Formula	System	Theory	Remark	Result
Ru (0001), bare	reaction AlMe2(OiPr) → AlMe(OiPr)* + Me* (AlMe2(OiPr) = isopropoxodimethylaluminium) at a full inhibitor layer of (dimethylamino)trimethylsilane (bound by SiMe3(NMe2) → SiC5H14N* + ½ H2; 1.9 per nm²), less one molecule per cell,, at a gas pressure of 10 Pa, in a 1.57 nm² simulation cell	transition-state theory on optB88-vdW//r2SCAN+rVV10	not checked against measurements; an unconfirmed saddle; with estimated vibrations	log10(k_rev/s⁻¹) at 250 °C 9.9; base-10 logarithm of the reactive sticking coefficient, 250 °C 0.0
non-crystalline Al2O3 with 7.2 surface OH groups per square nanometer	reaction [C6H5N]H* + Ru(EtCp)2 → [C6H5N]Ru(EtCp)* + EtCpH (Ru(EtCp)2 = bis(ethylcyclopentadienyl)ruthenium) at a full inhibitor layer of aniline (bound by aniline + OH* → C6H6N* + H2O; 4.5 per nm²), less one molecule per cell,, at a gas pressure of 10 Pa, in a 1.11 nm² simulation cell	transition-state theory on rev-vdW-DF2//r2SCAN+rVV10	not checked against measurements; a higher saddle may lie on the way; one patch of a glass that a learned potential made; the slab has a lower form; with estimated vibrations	log10(k_rev/s⁻¹) at 250 °C 4.0; base-10 logarithm of the reactive sticking coefficient, 250 °C -38.1
W (110), bare	reaction HfCl4 → HfCl3* + Cl* at a full inhibitor layer of butylphosphonic acid (bound by BuPO3H2 → PC4H10O3* + ½ H2; 5.4 per nm²), at a gas pressure of 10 Pa, in a 1.48 nm² simulation cell	transition-state theory on rev-vdW-DF2//r2SCAN+rVV10	not checked against measurements; from a constrained structure, not a true saddle; includes a rearrangement of the surface; the inhibitors move aside, over an unknown barrier; the top may be a constrained point on the way into the layer; with estimated vibrations	log10(k_rev/s⁻¹) at 250 °C -2.8
Mo (110), bare	reaction Mo(cht)(CO)3 → Mo(cht)(CO)2* + CO* (Mo(cht)(CO)3 = tricarbonyl(cycloheptatriene)molybdenum) at a full inhibitor layer of pyridine (bound by pyridine → C5H4N* + ½ H2; 4.6 per nm²), less one molecule per cell,, at a gas pressure of 10 Pa, in a 1.54 nm² simulation cell	transition-state theory on rev-vdW-DF2//r2SCAN+rVV10	not checked against measurements; a spectator ligand has slipped on or left its metal; from a constrained structure, not a true saddle; the inhibitors move aside, over an unknown barrier; the top may be a constrained point on the way into the layer; with estimated vibrations	log10(k_rev/s⁻¹) at 250 °C -9.7
non-crystalline HfO2 with 6.7 surface OH groups per square nanometer	reaction O-H* + Hf(NEtMe)4 → O-Hf(NEtMe)3* + HNEtMe (Hf(NEtMe)4 = tetrakis(ethylmethylamido)hafnium) at a full inhibitor layer of trimethoxy(propyl)silane (bound by Si(nPr)(OMe)3 + H* → SiC5H13O2* + CH4O; 2.5 per nm²), less one molecule per cell,, at a gas pressure of 10 Pa, in a 1.19 nm² simulation cell	transition-state theory on r2SCAN+rVV10	not checked against measurements; one patch of a glass that a learned potential made; with estimated vibrations	log10(k_rev/s⁻¹) at 250 °C 2.8; base-10 logarithm of the reactive sticking coefficient, 250 °C -13.7
clean TiSi2(001) with the C54 structure	reaction [C6H6N]* + MoCl5 → Cl* + [C6H6N]MoCl4 at a full inhibitor layer of aniline (bound by aniline → C6H6N* + H*; 4.5 per nm²), at a gas pressure of 10 Pa, in a 1.57 nm² simulation cell	transition-state theory on optB88-vdW//r2SCAN+rVV10	not checked against measurements; from a constrained structure, not a true saddle; the slab has a lower form; with estimated vibrations	log10(k_rev/s⁻¹) at 400 °C 12.0; base-10 logarithm of the reactive sticking coefficient, 400 °C -13.9
TiN(100) (clean surface)	reaction Mo(NtBu)2(NMe2)2 → Mo(NtBu)2(NMe2)* + NMe2* (Mo(NtBu)2(NMe2)2 = bis(tert-butylimido)bis(dimethylamido)molybdenum) at a full inhibitor layer of acetylacetone (enol) (bound by Hacac → C5H7O2* + ½ H2; 3.4 per nm²), less one molecule per cell,, at a gas pressure of 10 Pa, in a 1.78 nm² simulation cell	transition-state theory on r2SCAN+rVV10	not checked against measurements; a product has no bond to the surface, and might desorb; an unconfirmed saddle; with estimated vibrations	log10(k_rev/s⁻¹) at 250 °C -5.4
non-crystalline TiO2 with 4.1 surface OH groups per square nanometer	reaction O-[C3H9Si]* + HfCl4 → O-HfCl3* + [C3H9Si]Cl at a full inhibitor layer of (dimethylamino)trimethylsilane (bound by SiMe3(NMe2) + H* → SiC3H9* + C2H7N; 3.4 per nm²), at a gas pressure of 10 Pa, in a 1.46 nm² simulation cell	transition-state theory on rev-vdW-DF2//r2SCAN+rVV10	not checked against measurements; from a constrained structure, not a true saddle; includes a rearrangement of the surface; one patch of a glass that a learned potential made; the top may be a constrained point on the way into the layer; with estimated vibrations	log10(k_rev/s⁻¹) at 250 °C 2.1
hydroxylated m-ZrO2(-111) with 4.5 bridging OH/nm²	reaction O-H* + Hf(NO3)4 → O-Hf(NO3)3* + HNO3, at a gas pressure of 10 Pa, in a 1.33 nm² simulation cell	transition-state theory on HSE06-D3(BJ)//r2SCAN+rVV10	r2SCAN+rVV10 missed its lab check on sticking probabilities; a higher saddle may lie on the way; a lower path may exist; the saddle may be that of another motion	log10(k_rev/s⁻¹) at 250 °C 11.9; base-10 logarithm of the reactive sticking coefficient, 250 °C 0.0
amorphous Si3N4 with 4.3 NH2 and 4.3 NH per nm², carrying the product of N-H* + Mo(NMe2)4 → N-Mo(NMe2)3* + HNMe2	reaction Mo(NMe2)3* + H2 → MoH(NMe2)2* + HNMe2, at a gas pressure of 10 Pa, in a 1.16 nm² simulation cell	transition-state theory on rev-vdW-DF2//r2SCAN+rVV10	not checked against measurements; a structure isn't fully relaxed; its edge-sharing tetrahedra may be unusually reactive; one patch of a glass that a learned potential made; the reference surface relaxed to a lower form; the slab has a lower form	log10(k_rev/s⁻¹) at 250 °C 10.2
model native oxide of Cu: Cu2O(100), bridging OH coverage 5.6 per nm²	reaction [C2H3O2]* + Hf(NMe2)4 → NMe2* + [C2H3O2]Hf(NMe2)3* (Hf(NMe2)4 = tetrakis(dimethylamido)hafnium) at a full inhibitor layer of acetic acid (bound by AcOH + OH* → C2H3O2* + H2O; 5.6 per nm²), at a gas pressure of 10 Pa, in a 1.43 nm² simulation cell	transition-state theory on optB88-vdW//r2SCAN+rVV10	not checked against measurements; an unconfirmed saddle; in the adsorbed product the ligand only bridges to the surface; with estimated vibrations	log10(k_rev/s⁻¹) at 250 °C 3.0
Cu (111), bare	reaction [C5H7O2]* + AlMe2(OiPr) → Me* + [C5H7O2]AlMe(OiPr)* (AlMe2(OiPr) = isopropoxodimethylaluminium) at a full inhibitor layer of acetylacetone (enol) (bound by Hacac → C5H7O2* + ½ H2; 2.7 per nm²), at a gas pressure of 10 Pa, in a 1.48 nm² simulation cell	transition-state theory on optB88-vdW//r2SCAN+rVV10	not checked against measurements; a product has no bond to the surface, and might desorb; from a constrained structure, not a true saddle; with estimated vibrations	log10(k_rev/s⁻¹) at 250 °C 3.6
methylated amorphous SiO2 with 2.8 Si-CH3/nm² and 1.4 OH/nm² (model of SiOCH)	reaction O-H* + Al(iBu)3 → O-Al(iBu)2* + isobutane (Al(iBu)3 = triisobutylaluminium), at a gas pressure of 10 Pa, in a 1.45 nm² simulation cell	transition-state theory on rev-vdW-DF2//r2SCAN+rVV10	this method missed its lab check on sticking probabilities; one patch of a glass that a learned potential made; the slab may have a lower form	log10(k_rev/s⁻¹) at 250 °C -3.3; base-10 logarithm of the reactive sticking coefficient, 250 °C 0.0
amorphous Ta2O5 with 4.7 OH per nm²	reaction O-H* + HfI4 → O-HfI3* + HI, 1.27 nm² cell, gas at 10 Pa	transition-state theory on optB88-vdW//r2SCAN+rVV10	r2SCAN+rVV10 missed its lab check on sticking probabilities; one patch of a glass that a learned potential made; the slab has a lower form	log10(k_rev/s⁻¹) at 250 °C 5.3; base-10 logarithm of the reactive sticking coefficient, 250 °C 0.0